Simulation summary

monoclinic CH7N7O4 (#7), (001) plane strained biaxially by +0.75%; HSE06+D3; calculated band gap 3.88 eV
Ta2Mo5 (C2/m); DFT (PBEsol); calculated band gap 0.00 eV
triclinic Ag2CdSiSeTe3 (#1), P1 atomic arrangement with 42% mixed pairs; DFT (PBEsol) (remark: doubtful: the gap is so narrow that the bands may be crossed or inverted); calculated band gap 0.09 eV
monoclinic VPtSe3Te (#12); HSE06 hybrid DFT; calculated band gap 0.00 eV